NiHfP in Pnma, hafnium-site yttrium, 1 in every 8 substituted
functional: GGA-PBEsol
substitution energy: 0.18 eV

MoP2 in Cmc2_1, molybdenum-site rhodium, 1 in every 12 substituted
functional: SG4
remark: doubtful: it includes the strain energy of another functional's geometry
substitution energy: 1.19 eV

CuRhV6 in Pm-3, rhodium-site iron, 1 in every 4 substituted
functional: r²SCAN
substitution energy: 1.13 eV

InZr2Mg in P4/mmm, indium-site zinc, 1 in every 8 substituted
functional: r²SCAN
substitution energy: 0.70 eV

ZnRu2YLa in Cm, yttrium-site hafnium, 1 in every 6 substituted
functional: MACE-MPA-0 (machine-learned potential)
substitution energy: 0.16 eV

TaLaBa2O6 in R-3, tantalum-site iron, 1 in every 4 substituted
functional: r²SCAN
remark: doubtful
substitution energy: 7.39 eV

Sn3TaS4Se4 in Pm, selenium-site arsenic (site 1 of 3), 1 in every 8 substituted
functional: r2SCAN+D3(BJ)
substitution energy: 1.07 eV

YSeF in P4/nmm, fluorine-site oxygen, 1 in every 16 substituted
functional: SevenNet-l3i5 (machine-learned potential)
substitution energy: 0.52 eV

Pd20Te7 in R-3, palladium-site cadmium (site 3 of 4), 1 in every 20 substituted
functional: HSE
substitution energy: 0.29 eV

Al3RhRu2 in P4/mmm, rhodium-site gold, 1 in every 4 substituted
functional: AM05
remark: doubtful: it includes the strain energy of another functional's geometry
substitution energy: 1.00 eV

MnTi2F9 in P-3m1, fluorine-site oxygen (next to 1 Mn and 1 Ti), 1 in every 27 substituted
functional: GGA-PBEsol
substitution energy: 0.26 eV

Zn11Yb in I4_1/amd, zinc-site indium (site 1 of 3), 1 in every 22 substituted
functional: OFR2
remark: doubtful: it includes the strain energy of another functional's geometry
substitution energy: 0.27 eV

InSeO3F in P21/m, As substituting for O (2-fold site), 1 in 12
functional: HSE
substitution energy: 4.60 eV

MgZn4Te5 in I-4m2, Al substituting for Zn (site 1 of 2), 1 in 12
functional: SOGGA
remark: doubtful: it includes the strain energy of another functional's geometry
substitution energy: 1.36 eV

Sc3S4 in P-1, sulfur-site tellurium (5-fold site), 1 in every 16 substituted
functional: rMS-RPBEl
remark: doubtful: it includes the strain energy of another functional's geometry
substitution energy: 1.67 eV

RhV3Ta2 in P6_3/mmc, tantalum-site titanium, 1 in every 12 substituted
functional: LDA
remark: doubtful: it includes the strain energy of another functional's geometry
substitution energy: -0.02 eV

2H-SnS2 in P-3m1, As substituting for S, 1 in 18
functional: r2SCAN+D3(BJ)
substitution energy: 2.30 eV

NaCl-type GaN, gallium-site scandium, 1 in every 16 substituted
functional: GGA-PBEsol
substitution energy: -3.65 eV

Sc4Ir3Ni in I4/mmm, Ru substituting for Ir (site 1 of 2), 1 in 12
functional: PET-OMat-S (machine-learned potential)
substitution energy: 0.88 eV

WVSi4 in P4/mmm, silicon-site germanium (next to 5 Si, 1 V and 4 W), 1 in every 16 substituted
functional: r2SCAN-L
remark: doubtful: it includes the strain energy of another functional's geometry
substitution energy: 0.68 eV

BaSbAs in P2_1/m, barium-site lanthanum, 1 in every 8 substituted
functional: r2SCAN+SOC
remark: doubtful: it includes the strain energy of another functional's geometry
substitution energy: -0.38 eV

Ti2BrI5 in Amm2, S substituting for I (site 2 of 3), 1 in 20
functional: PET-OMat-S+D3(BJ) (machine-learned potential)
substitution energy: -0.09 eV

Ta2CoAl3 in R-3m, W substituting for Ta, 1 in 8
functional: PET-MAD-S 1.6 (machine-learned potential)
substitution energy: 0.47 eV

MoW4N5 in P-6m2, tungsten-site bismuth (site 1 of 2), 1 in every 16 substituted
functional: AM05
remark: doubtful: it includes the strain energy of another functional's geometry
substitution energy: 1.66 eV